We ran DFT (LDA) on ordered MoSe₀.₂₅Te₁.₇₅ [P3m1, trigonal] (-0.5% uniaxial strain along [1-100]) (remark: doubtful: the k-points may have missed a band edge, or a crossing of bands) and found that its computed bandgap energy is 0.38 eV.

We ran PBE0@PBE on LiO4I [I41/a] and found that its computed bandgap energy is 4.40 eV.

We ran WC on L11 NiCu and found that its computed bandgap energy is 0.00 eV.

We ran DFT (r2SCAN) on Rb₂Co₃S₄ [Fmmm, orthorhombic] and found that its computed bandgap energy is 1.22 eV.

When Sr₂ScS₃F [I4mm, tetragonal] is calculated with hybrid DFT (HSE06), the computed bandgap energy is 2.94 eV.

We ran TPSS on KCoNiIn₉ [P6̄m2, hexagonal] (-2.4% biaxial strain in the (10-10) plane) and found that its computed bandgap energy is 0.00 eV.

We ran PBE0@PBE on SnWO₅ [Pm, monoclinic] (+2.25% biaxial strain in the (010) plane) and found that its computed bandgap energy is 3.46 eV.

We ran DFT-PBE on SiO₂ [Pbca, orthorhombic] and found that its computed bandgap energy is 5.72 eV. When SiO2 (quartz, P3121) is measured, the band gap is 9.0 eV (approximate).

When rutile IrO₂ (-1.6% uniaxial strain along [100]) is calculated with DFT-PBE, the computed bandgap energy is 0.00 eV. As measured, unstrained IrO2 (rutile, P42/mnm) has a band gap of 0 eV (metallic, no gap).

We ran DFT-PBEsol on Ni₃Sn₂Sb₂ [Cm, monoclinic] (-0.8% biaxial strain in the (001) plane) and found that its computed bandgap energy is 0.00 eV.

When CsCl-type AuGd is calculated with DFT (LDA), the computed bandgap energy is 0.00 eV.

When SbS₂ [C2/c, monoclinic] is calculated with HSE06@PBE, the computed bandgap energy is 0.93 eV.